Calculated properties

Rb2CaF2I2 (space group I4/mmm) / DFT-PBEsol / bulk modulus: 20 GPa
CuBiO2 (space group P21/m) / SevenNet-0 (machine-learned potential) / E_form: -0.96 eV per atom
AsAuO6Sr2 (space group C2/m, #12), +1.5% isotropic strain within the (010) plane / DSH / theoretical E_gap: 4.29 eV
rock-salt MgTe / RPA@r²SCAN / E_form: -1.06 eV per atom [observed: MgTe (wurtzite (B4), P63mc): formation enthalpy -208 kJ/mol (298 K)]
Hf2SZr (space group Cmcm, #63) / PET-OMat-S (machine-learned potential) / polycrystalline shear modulus in the Voigt-Reuss-Hill approximation: 41.35 GPa / Young's modulus (Voigt–Reuss–Hill average): 111.1 GPa / Poisson's ratio (Hill): 0.344 / longitudinal wave velocity of the polycrystalline aggregate: 4.087 km/s / polycrystalline transverse sound velocity: 1.994 km/s / Debye temperature derived from elastic moduli: 249.2 K
Hg3TeSe2 (space group Cmc21), -3% uniaxial strain along [001] / DFT-r2SCAN / volume: 31.2 Å³ per atom
ReS3SeW, 2D sheet, uniaxially strained by -1% along a shortest lattice vector / TASK (remark: doubtful) / work function Φ: 4.09 eV
Ba2Mg2Sb3 (space group C2/m, #12), uniaxial strain ε = +0.5% along [001] / DFT-PBEsol / volume: 33.4 Å³ per atom
Ag3Sn5 (space group Cm, #8) / DFT-PBEsol / E_form: 0.03 eV per atom
CMoV2 (space group Cmcm, #63) / DFT-PBEsol / volume: 11.1 Å³ per atom
CoFe3 (space group Immm, #71), +3% isotropic strain within the (010) plane / DFT-PBEsol / density of states within about 0.2 eV of the Fermi energy: 0.507 states/eV per atom / average band velocity magnitude at EF: 4.498 10⁵ m/s / spin polarization near the Fermi level: -19.17 % / maximum local spin moment: 2.682 μ_B / energy difference ΔE with respect to the unstrained lattice: 22.50 meV atom⁻¹ / ⟨σ∥⟩ (tension positive): 10.21 GPa
Ag2GeHgSe4 (space group Pmn21, #31) / mBJ / threshold energy for strong absorption (10 per micrometer): 2.137 eV / reflectivity at 589 nm: 25.74 % / refractive index at 589 nm: 2.982 / extinction coefficient k at 589 nm: 0.454 / refractive index at 193 nm: 2.126 / extinction coefficient k at 193 nm: 1.660
C14H8Hg2I4S6 (space group P-1, #2) / r²SCAN+D3(BJ) / electron band mass: 2.22 m₀
ordered Ta1.5Nb0.5Mo (space group I4/mmm, #139), -0.5% isotropic strain within the (001) plane / MACE-MPA-0 (machine-learned potential) / volume: 17.2 Å³ per atom
Ni3Ag5 (space group Cmmm), spins ferromagnetic / WC (remark: doubtful) / spin polarization near the Fermi level: -23.30 %
Ge3O8Pb (space group Immm, #71) / SevenNet-l3i5 (machine-learned potential) / volume: 11.0 Å³ per atom